Calculated properties

| compound | case | functional | remark | solute binding energy relative to a substitutional site in bulk Al, negative if bound [eV] |
|---|---|---|---|---|
| Hg impurity at the Σ7 (321)[-111] symmetric tilt grain boundary of face-centered cubic Al | X_Al substitutional at the GB, distance to GB plane 1.2 Å, one X atom per 1.19 nm² | r²SCAN | this method missed its lab check | -0.51 |